## SrBiO3 in R-3, (11-20) surface, 9.1 Å film
r²SCAN results
surface energy: 0.61 J/m²

## Heusler ScPd2In, (110) slab, t_film = 4.6 Å
GGA-PBEsol results
surface energy: 1.27 J/m²

## orthorhombic hafnium aluminum silicide (Hf2AlSi2) in Immm, #71, (100) slab, t_film = 5.7 Å
r²SCAN results
surface energy: 1.96 J/m²

## rhombohedral CrNbCN in R3m, #160, (11-20) slab, t_film = 6.1 Å
HSE12s results
remark: doubtful: it includes the strain energy of another functional's geometry
surface energy: 4.17 J/m²

## Mn in P63/mmc, (0001) surface, 9.9 Å film
vdW-DF2 results
remark: doubtful: it includes the strain energy of another functional's geometry
surface energy: 2.34 J/m²

## tetragonal LaZr2Ir2 intermetallic in I4/mmm, #139, (100) slab, t_film = 9.0 Å
PET-OMAD-S (machine-learned potential) results
surface energy: 1.47 J/m²

## rhombohedral LaAg2Zn intermetallic in R-3m, #166, (11-20) slab, t_film = 11.4 Å
r²SCAN results
surface energy: 0.98 J/m²

## tetragonal WRh8 intermetallic in I4/mmm, #139, (100) slab, t_film = 8.1 Å
rev-vdW-DF2 results
remark: doubtful: it includes the strain energy of another functional's geometry
surface energy: 2.87 J/m²

## orthorhombic gold gallium selenide (AuGaSe2) in Pna2_1, #33, (010) slab, t_film = 4.3 Å
HSE results
surface energy: -0.06 J/m²

## monoclinic Ca2Ir2GaAl intermetallic in C2/c, #15, (001) slab, t_film = 8.3 Å
r²SCAN+D3(BJ)+SOC results
remark: doubtful: it includes the strain energy of another functional's geometry
surface energy: 1.46 J/m²

## rhombohedral UPt intermetallic in R-3m, #166, (11-20) slab, t_film = 5.7 Å
GGA-PBEsol results
surface energy: 1.81 J/m²

## NbPt2 in Immm, (110) surface, 11.4 Å film
MACE-MPA-0 (machine-learned potential) results
surface energy: 1.88 J/m²